URu2Si2 [C2/m]; DFT (PBEsol); density of electronic states g(E) within roughly 0.4 eV on either side of the Fermi level 1.237 states/eV per atom; maximum local spin moment 1.583 μB [experimental value: URu2Si2 (I4/mmm): ordered moment 0.03 μB (for U, approximate saturation moment)]
MgHf2Ni2 [P4/mbm], (100) surface, 3.6 Å film; DFT (PBEsol); density of electronic states g(E) within roughly 0.2 eV on either side of the Fermi level 0.863 states/eV per atom
MgSn2 [P-62m], In substituting for Mg, 1 in 12; MACE-MPA-0 (machine-learned potential); substitution energy 0.17 eV
Au5Cu [P-62m], (10-10) surface, 17.0 Å film; WC; density of electronic states g(E) within roughly 0.2 eV on either side of the Fermi level 0.304 states/eV per atom
Ag2B2SSe3 [C2], substitutional Sb on the Se site (site 1 of 2), substituted fraction x = 1/12; hybrid DFT (HSE06); calculated largest energy gap near the Fermi level 1.034 eV; calculated energy gap between occupied and unoccupied states 0.714 eV; M_tot per cell 1 μB; maximum local spin moment 0.440 μB
Hf3Pt2NiAl3 [P31m], neutral Ni-on-Pt antisite, relative to the pure elements, supercell of 27 atoms; MACE-MPA-0 (machine-learned potential); E_form 1.26 eV
half-Heusler ThRhSb(110) surface, slab thickness = 9.4 Å; DFT (r2SCAN); average nearest-neighbor distance ⟨dNN⟩ 2.739 angstrom; distance between the top and bottom atomic planes of the slab 7.306 angstrom; closest atom–atom distance 2.651 angstrom
Mg6AuBi2(10-10) surface [P-62m], slab thickness = 13.2 Å; HISS (remark: doubtful); work function Φ 3.78 eV
Pd8Au3 [C2/m], substitutional Pt on the Au site (next to 12 Pd), substituted fraction x = 1/9; GAM; density of electronic states g(E) within roughly 0.4 eV on either side of the Fermi level 1.508 states/eV per atom
Ni5Cu2 [C2/m]; DFT (PBEsol); formation energy 0.03 eV per atom
BeHg5Te6(010) surface [Cm], slab thickness = 6.7 Å; BLYP (remark: doubtful: it includes the strain energy of another functional's geometry); surface energy per unit area 0.02 J/m^2
Cu3Sn2Bi(10-10) surface [P6_3/mmc], slab thickness = 3.6 Å; DFT (PBEsol); surface energy per unit area 0.64 J/m^2
FeRh4Si2(0001) surface [R-3m], slab thickness = 19.9 Å; DFT (r2SCAN); work function Φ 4.40 eV
CrCu3Se4 [P-43m], substitutional Ga on the Cr site, substituted fraction x = 1/4; hybrid DFT (HSE06); M_tot per cell 1.029 μB; maximum local spin moment 2.370 μB
La3ZnO6 [Cmc2_1], substitutional Al on the Zn site, substituted fraction x = 1/4; DFT (r2SCAN); density of electronic states g(E) within roughly 0.4 eV on either side of the Fermi level 0.783 states/eV per atom
Cs2UO2Cl4 (cesium uranyl tetrachloride) [C2/m], neutral Cs-site vacancy, 36-atom simulation cell; DFT (r2SCAN); M_tot per cell 1 μB; maximum local spin moment 0.066 μB
Ba3Ag3Al2CdGe6 [F222]; mBEEF (remark: doubtful: it includes the strain energy of another functional's geometry); formation energy -0.40 eV per atom
In4GaAs5 [Cm], neutral In vacancy (site 4 of 4), 30-atom cell, from the pure elements; PET-OMat-S (machine-learned potential); E_form 3.04 eV
Mg2Cd2ZnS5(100) surface [Imm2], slab thickness = 4.0 Å; DFT (PBEsol); electron affinity (EA) 3.59 eV
CsRbNa2Cd2O4 [C2]; SevenNet-0 (machine-learned potential); formation energy -1.18 eV per atom
Pd7InGe2(100) surface [I4/mmm], slab thickness = 6.0 Å; DFT (PBEsol); surface energy per unit area 1.46 J/m^2
Rh3Pt(110) surface [P4/mmm], slab thickness = 5.7 Å; TASK (remark: doubtful); density of electronic states g(E) within roughly 0.2 eV on either side of the Fermi level 1.376 states/eV per atom
Ga2B3N5 [Cm], substitutional Zn on the Ga site (site 1 of 2), substituted fraction x = 1/6; DFT (r2SCAN) (remark: doubtful: the moment doesn't fit the electron count, so bands are partly filled on this k-mesh); M_tot per cell 0.541 μB; maximum local spin moment 0.132 μB
Hf3Zr3In [P63/m], neutral Hf-on-In antisite, 28-atom cell; MS-PBEl; density of electronic states g(E) within roughly 0.4 eV on either side of the Fermi level 1.002 states/eV per atom